Computed values

Compound & Space group & Theory & Remark & Mixing energy relative to AuIn2 and AuPd2 in the Fm-3m structure [meV atom⁻¹] \\
\hline
cubic AuInPd intermetallic & F-43m, #216 & OFR2 & doubtful: the cell and its end members may not have kept one structure & -222.7 \\